DFT results

body-centered cubic molybdenum, -2.25% equibiaxial strain in (111) by r2SCAN meta-GGA → lattice constant a 3.134 angstrom, density 10.37 g/cm3, mean NN distance 2.684 angstrom, minimum distance from Mo to its nearest neighbors 2.684 angstrom, longest Mo–neighbour distance in the first coordination sphere 2.800 angstrom, (111) out-of-plane strain 2.546 %; vs observed: unstrained Mo (Im-3m): density = 10220 kg/m³ (>99% pure); unstrained Mo (bcc, Im-3m): a = 3.147 Å (powder, 298 K, filings annealed 1000 C for 3 h)